Within r²SCAN with HSE06 band edges, the Sb_Ge defect in topaz-type Al2GeO4F2 (in the growth limit that most favours this defect) is found to have a formation energy with Fermi level at valence band top (charge +1) of -2.02 eV, a formation energy with Fermi level at valence band top (charge 0) of 2.24 eV and a formation energy with Fermi level at valence band top (charge -1) of 6.83 eV.

Within r²SCAN with HSE06 band edges, Mn on Ga's site in GaAl7O12 (R-3) (in the growth that favours it most) is found to have a formation energy with Fermi level at valence band top (charge 0) of 0.49 eV.

Sn vacancy in BaZn3Sn4O12 (Im-3) (in the growth that favours it most) was studied in r²SCAN with HSE06 band edges, where its formation energy with Fermi level at valence band top (charge +3) equals 2.91 eV, its formation energy with Fermi level at valence band top (charge 0) equals 6.37 eV, its formation energy with Fermi level at valence band top (charge -1) equals 8.36 eV, its formation energy with Fermi level at valence band top (charge -2) equals 10.39 eV and its formation energy with Fermi level at valence band top (charge -4) equals 13.54 eV.

Within r²SCAN with HSE06 band edges, Si on Mg's site in Mg2SiO4 (Fd-3m) (in the growth that favours it most) is found to have a formation energy with Fermi level at valence band top (charge +2) of -5.52 eV, a formation energy with Fermi level at valence band top (charge +1) of -0.02 eV, a formation energy with Fermi level at valence band top (charge 0) of 4.72 eV, a formation energy with Fermi level at valence band top (charge -1) of 11.46 eV and a formation energy with Fermi level at valence band top (charge -2) of 18.66 eV.